We ran GGA-PBEsol on ZrGe2O6 (P-31m) and found that its V/N is 10.5 Å³/atom.
We ran MACE-MPA-0 (machine-learned potential) on Li4N6PbSnSr3 (Cm) and found that its V/N is 15.1 Å³/atom.
When AgGa4InSSe4Te3 (Cm) is calculated with HSE, the V/N is 28.0 Å³/atom.
We ran GGA-PBEsol on C2Ge2SnTa5 (R3m) and found that its V/N is 17.4 Å³/atom.
We ran HSE on CuPS3 (P4_2/mnm) (under 4 GPa pressure) and found that its V/N is 19.2 Å³/atom.
When Ag2SSe3Y2 (Cm) (under 4 GPa pressure) is calculated with MACE-MPA-0 (machine-learned potential), the V/N is 23.9 Å³/atom.
We ran DFT-LDA on C2SiV2W (P6_3/mmc) and found that its V/N is 10.8 Å³/atom.
We ran MACE-MPA-0+D3(BJ) (machine-learned potential) on GaInS3 (Cmc2_1) and found that its V/N is 22.0 Å³/atom.